Within r2SCAN + T-matrix and Boltzmann transport, a chromium interstitial in wurtzite aluminium nitride [#186] (defect charge +3, spin moment 3 μB, concentration 1·10²⁰ cm⁻³, RTA solution at T = 300 K, neglecting scattering by free electrons and holes) (remark: this method missed its lab check on dopants that give free carriers; the defect's scattering is probably a little low; leaves out scattering by the defect's spin or reorientation) is found to have a frequency at which the cumulative κL reaches 50% of its total of 3.0 THz and a phonon MFP Λ at κ_cum/κL = 50% of 690 nm. Within PBEsol (partly with r2SCAN force constants) + T-matrix and Boltzmann transport, a tantalum interstitial in elemental silicon-I (defect charge +2, spin moment 3 μB, concentration 1·10²⁰ cm⁻³, RTA solution at T = 300 K, neglecting scattering by free electrons and holes) (remark: the same calculation in r2SCAN missed its lab check on dopants that give free carriers; leaves out scattering by the defect's spin or reorientation) is found to have a frequency at which the cumulative κL reaches 50% of its total of 1.1 THz and a phonon MFP Λ at κ_cum/κL = 50% of 840 nm. Interstitial P in 3C-SiC [F-43m] (charge +1, no free-carrier scattering, 1e20 defects/cm³, 300 K, relaxation-time approximation) was studied in PBEsol (partly with r2SCAN force constants) + T-matrix and Boltzmann transport (remark: the same calculation in r2SCAN missed its lab check on dopants that give free carriers; the defect's scattering is probably a little low; may not be converged in the phonon mesh; from a small supercell, whose images affect the defect strongly), where its frequency at which the cumulative κL reaches 50% of its total equals 1.9 THz and its phonon MFP Λ at κ_cum/κL = 50% equals 2400 nm. Within r2SCAN + T-matrix and Boltzmann transport, Fe on Ga's site in α-Ga2O3 [R-3c] (charge +2, 3 unpaired electrons, no free-carrier scattering, 1e20 defects/cm³, 300 K, relaxation-time approximation) (remark: this method missed its lab check on dopants that give free carriers; the defect's scattering is probably a little low; leaves out scattering by the defect's spin or reorientation) is found to have a frequency at which the cumulative κL reaches 50% of its total of 2.5 THz and a phonon MFP Λ at κ_cum/κL = 50% of 67 nm.